Task: estimate the ωB97M-V//ωB97X-D3(BJ) result for gaseous GaCl2(OCH2CF3) (name: dichloro(2,2,2-trifluoroethoxo)gallium) (remark: not checked against measurements).
Answer: vertical IE 11.22 eV, IP_ad 10.31 eV, EA_ad 1.86 eV and vertical detachment energy of the anion 3.59 eV

Q: What does r2SCAN meta-GGA give for an O atom (bonded to 1 In, 1 Ga and 1 Zn; 3.59 Å from the defect) at interstitial H (charge -1; as a hydroxyl; nearest metals Zn at 2.5 Å, Ga at 2.5 Å, In at 2.6 Å, Zn at 2.6 Å and Zn at 2.9 Å) in amorphous InGaZnO_x (In/Ga/Zn molar ratio 1/3/6) (remark: such values missed their lab check; a learned potential made the glass; metals trap two of the electrons, and in HSE06 such forms are almost never as stable as charge +1; includes a lasting rearrangement of the glass)?
A: The ¹⁷O NMR quadrupolar coupling parameter C_Q is 4.28 MHz and the electric field gradient asymmetry parameter is 0.25.